DFT results

r2SCAN meta-GGA predicts that GaAuSiO5 (space group No. 51) has a formation energy per atom of -1.76 eV per atom.
r2SCAN+rVV10 gives BiAl2Rh2 (space group No. 156) a formation energy per atom of -0.89 eV per atom.